1. CaAl₂Se₄ (I422): PET-MAD-S 1.6 (machine-learned potential) formation energy per atom -1.38 eV/atom
2. Zr₄AgZn (P4/mmm): BEEF-vdW (remark: doubtful: it includes the strain energy of another functional's geometry) formation energy per atom -0.13 eV/atom
3. Sc₂GeTe (P6₃/mmc): DFT-PBEsol formation energy per atom -1.09 eV/atom
4. ordered Sn₀.₄Si₀.₂Ge₀.₄ (C2/m): DFT-PBEsol formation energy per atom 0.14 eV/atom
5. Y4Ag (I4/mmm): DFT-PBEsol formation energy per atom -0.10 eV/atom
6. PtPd₃As (C2/m): DFT-HSE06 (remark: doubtful: it includes the strain energy of another functional's geometry) formation energy per atom -0.43 eV/atom
7. Pd₃Se₄ (C2/m): DFT-r2SCAN formation energy per atom -0.32 eV/atom
8. VTa₂NbC₄ (R3m): DFT-PBEsol formation energy per atom -0.61 eV/atom
9. Ti5Ni3 (P4/mmm): r2SCAN+rVV10 formation energy per atom -0.29 eV/atom
10. MgYAu4Zn2 (R-3m): MACE-MPA-0 (machine-learned potential) formation energy per atom -0.53 eV/atom
11. Ti2Ge (P-62m): DFT-r2SCAN formation energy per atom -0.68 eV/atom
12. LaPtAs (I4₁md): WC (remark: doubtful: it includes the strain energy of another functional's geometry) formation energy per atom -1.25 eV/atom
13. Rb₂CuAuBr₆ (I4/mmm): DFT (LDA) (remark: doubtful: it includes the strain energy of another functional's geometry) formation energy per atom -1.10 eV/atom
14. Pt₂GeSi₂ (P2₁/m): r2SCAN-L (remark: doubtful: it includes the strain energy of another functional's geometry) formation energy per atom -0.35 eV/atom
15. LaPdGeN (P4/nmm): DFT-HSE06 (remark: doubtful: it includes the strain energy of another functional's geometry) formation energy per atom -1.01 eV/atom
16. HfGeO4 (P21212): MACE-MPA-0 (machine-learned potential) formation energy per atom -2.67 eV/atom
17. InGa7Al2As2Sb8 (Pm): DFT (LDA) (remark: doubtful: it includes the strain energy of another functional's geometry) formation energy per atom -0.12 eV/atom
18. MgSc₃Ru₂Ir₂Zn₄ (Cm): DFT-PBEsol formation energy per atom -0.43 eV/atom
19. La3NbBi5 (P63/mcm): DFT-PBEsol formation energy per atom -0.73 eV/atom
20. NbW₃Ni₄Ge₄ (Pm): DFT-r2SCAN formation energy per atom -0.15 eV/atom
21. Ag3InGa2Se6 (C2/m): DFT-PBEsol formation energy per atom -0.30 eV/atom
22. Zn₃TeSe₂ (I2₁2₁2₁): DFT-PBEsol formation energy per atom -0.42 eV/atom
23. Ba₂F₅ (Ibam): DFT-PBEsol formation energy per atom -3.31 eV/atom
24. Mg₂Ge₃O₈ (C2/m): DFT-r2SCAN formation energy per atom -2.24 eV/atom
25. Fe₂PdNi₅ (Pbam): DFT-r2SCAN formation energy per atom -0.11 eV/atom
26. HfAu₂Zn (Fm3̄m): DFT (LDA) formation energy per atom -0.53 eV/atom
27. Fe₅Co₂Pt₂Ni (P4mm): MACE-MPA-0 (machine-learned potential) formation energy per atom -0.09 eV/atom
28. Cs2KRbTe6 (Cm): DFT-HSE06 formation energy per atom -0.83 eV/atom
29. B₂PSb (R3m): PET-OMat-S+D3(BJ) (machine-learned potential) formation energy per atom 0.12 eV/atom
30. Ba₇PbSi₄O₁₆ (Pm): WC (remark: doubtful: it includes the strain energy of another functional's geometry) formation energy per atom -3.01 eV/atom
31. CuGeAsS (R3m): r2SCAN-L (remark: doubtful: it includes the strain energy of another functional's geometry) formation energy per atom -0.25 eV/atom
32. Cs₂PbGeSb₂ (Cm): BEEF-vdW (remark: doubtful: it includes the strain energy of another functional's geometry) formation energy per atom -0.27 eV/atom